Q: What does optB86b-vdW give for a bilayer of PtSSe (Se-Pt-S from the bottom) on H-MoTe2 in AbA AcB stacking (sites lettered from the bottom, anions in capitals, strained to a common lattice) (remark: not checked against measurements; sensitive to the choice of valence shells)?
A: The relative energy with respect to AbA BaC stacking is 87.23 meV per unit cell and the interlayer separation measured between the facing planes of atoms is 3.923 angstrom.